Calculated properties

[r²SCAN+rVV10] rhombohedral C21H15BiO6 (R3): shear modulus = 7.1 GPa, Young's modulus = 18.5 GPa, Poisson ratio = 0.30, density = 2.26 g/cm³, hydrostatic bulk modulus = 15.1 GPa, universal anisotropy index = 2.0
[DFT-r2SCAN] orthorhombic Sc4SbAs3 (Cmmm): shear modulus = 54.3 GPa, Young's modulus = 134 GPa, Poisson ratio = 0.24, density = 5.03 g/cm³, hydrostatic bulk modulus = 85.5 GPa, universal anisotropy index = 0.49
[DFT-r2SCAN] tetragonal Ca-Ni-Ga compound CaNi2Ga2 (P4/nmm): shear modulus = 23.8 GPa, Young's modulus = 66.0 GPa, Poisson ratio = 0.39, density = 6.01 g/cm³, hydrostatic bulk modulus = 97.1 GPa, universal anisotropy index = 2.1
[DFT-r2SCAN] orthorhombic Sc-Mg-Ga compound Sc6Mg5Ga (Cmmm): shear modulus = 32.0 GPa, Young's modulus = 80.6 GPa, Poisson ratio = 0.26, density = 2.86 g/cm³, hydrostatic bulk modulus = 55.9 GPa, universal anisotropy index = 4.5
[r²SCAN+rVV10] tetragonal Ba2La4Sb3N2 (I4/mmm): shear modulus = 28.0 GPa, Young's modulus = 71.8 GPa, Poisson ratio = 0.28, density = 5.96 g/cm³, hydrostatic bulk modulus = 53.9 GPa, universal anisotropy index = 0.73
[DFT-r2SCAN] tetragonal Sr-Mg-Ag compound SrMg4Ag5 (P4/mmm): shear modulus = 17.1 GPa, Young's modulus = 46.8 GPa, Poisson ratio = 0.36, density = 6.00 g/cm³, hydrostatic bulk modulus = 57.2 GPa, universal anisotropy index = 9.7
[DFT-r2SCAN] hexagonal Mn2SbAs (P-6m2): shear modulus = 33.8 GPa, Young's modulus = 84.8 GPa, Poisson ratio = 0.25, density = 6.49 g/cm³, hydrostatic bulk modulus = 56.1 GPa, universal anisotropy index = 0.45
[DFT-r2SCAN] CoNiPd2As2 (Ibam): shear modulus = 31.0 GPa, Young's modulus = 87.5 GPa, Poisson ratio = 0.41, density = 9.57 g/cm³, hydrostatic bulk modulus = 164 GPa, universal anisotropy index = 0.97
[DFT-r2SCAN] rhombohedral Pt-Cu-Ag compound Pt2CuAg (R-3m): shear modulus = 67.3 GPa, Young's modulus = 181 GPa, Poisson ratio = 0.35, density = 15.7 g/cm³, hydrostatic bulk modulus = 196 GPa, universal anisotropy index = 1.2
[DFT-r2SCAN] MgZr2Pd2 (P42/mnm): shear modulus = 39.2 GPa, Young's modulus = 106 GPa, Poisson ratio = 0.36, density = 7.22 g/cm³, hydrostatic bulk modulus = 122 GPa, universal anisotropy index = 0.42
[DFT-r2SCAN] LaBi2O4Te (P4/mmm): shear modulus = 27.8 GPa, Young's modulus = 72.2 GPa, Poisson ratio = 0.30, density = 7.74 g/cm³, hydrostatic bulk modulus = 54.9 GPa, universal anisotropy index = 1.7
[DFT-r2SCAN] orthorhombic magnesium selenate (Cmcm): shear modulus = 47.0 GPa, Young's modulus = 115 GPa, Poisson ratio = 0.22, density = 3.83 g/cm³, hydrostatic bulk modulus = 63.2 GPa, universal anisotropy index = 0.54
[DFT-r2SCAN] rhombohedral calcium magnesium niobium nitride (Ca4MgNb3N8) (R-3m): shear modulus = 139 GPa, Young's modulus = 334 GPa, Poisson ratio = 0.20, density = 4.91 g/cm³, hydrostatic bulk modulus = 186 GPa, universal anisotropy index = 0.02
[DFT-r2SCAN] trigonal zirconium gallium nitride (Zr10Ga6N) (P-31m): shear modulus = 60.9 GPa, Young's modulus = 157 GPa, Poisson ratio = 0.28, density = 6.91 g/cm³, hydrostatic bulk modulus = 118 GPa, universal anisotropy index = 0.41
[DFT-r2SCAN] tetragonal nickel indium phosphide (Ni8In2P) (P4/mmm): shear modulus = 75.3 GPa, Young's modulus = 199 GPa, Poisson ratio = 0.32, density = 8.95 g/cm³, hydrostatic bulk modulus = 182 GPa, universal anisotropy index = 0.50
[DFT-r2SCAN] orthorhombic Mg-Ti-Zn compound MgTi5Zn6 (Immm): shear modulus = 55.9 GPa, Young's modulus = 142 GPa, Poisson ratio = 0.27, density = 5.82 g/cm³, hydrostatic bulk modulus = 104 GPa, universal anisotropy index = 2.1
[DFT-r2SCAN] hexagonal La-Y-In compound La5YIn3 (P63/mcm): shear modulus = 18.0 GPa, Young's modulus = 46.8 GPa, Poisson ratio = 0.30, density = 6.45 g/cm³, hydrostatic bulk modulus = 38.7 GPa, universal anisotropy index = 0.86
[r²SCAN+rVV10] VN3S2Br2 (P-1): shear modulus = 7.8 GPa, Young's modulus = 20.3 GPa, Poisson ratio = 0.30, density = 3.23 g/cm³, hydrostatic bulk modulus = 16.1 GPa, universal anisotropy index = 4.0
[r²SCAN+rVV10] rhombohedral Ba-Cu compound BaCu (R-3m): shear modulus = 8.0 GPa, Young's modulus = 20.9 GPa, Poisson ratio = 0.31, density = 4.79 g/cm³, hydrostatic bulk modulus = 17.9 GPa, universal anisotropy index = 3.0
[DFT-r2SCAN] rhombohedral Y-Cu-Zn compound Y3Cu7Zn2 (R-3m): shear modulus = 41.2 GPa, Young's modulus = 109 GPa, Poisson ratio = 0.32, density = 7.29 g/cm³, hydrostatic bulk modulus = 103 GPa, universal anisotropy index = 0.11
[DFT-r2SCAN] K2U3Te4O18 (P-1): shear modulus = 29.4 GPa, Young's modulus = 71.7 GPa, Poisson ratio = 0.22, density = 6.10 g/cm³, hydrostatic bulk modulus = 39.8 GPa, universal anisotropy index = 1.4
[DFT-r2SCAN] orthorhombic Co-Ni compound CoNi3 (Pmm2): shear modulus = 86.0 GPa, Young's modulus = 229 GPa, Poisson ratio = 0.33, density = 9.23 g/cm³, hydrostatic bulk modulus = 223 GPa, universal anisotropy index = 0.50
[DFT-r2SCAN] trigonal GaSnSbO6 (P-31c): shear modulus = 109 GPa, Young's modulus = 278 GPa, Poisson ratio = 0.28, density = 6.80 g/cm³, hydrostatic bulk modulus = 207 GPa, universal anisotropy index = 0.21
[DFT-r2SCAN] TaCo4Rh (F-43m): shear modulus = 76.9 GPa, Young's modulus = 208 GPa, Poisson ratio = 0.35, density = 11.7 g/cm³, hydrostatic bulk modulus = 231 GPa, universal anisotropy index = 0.01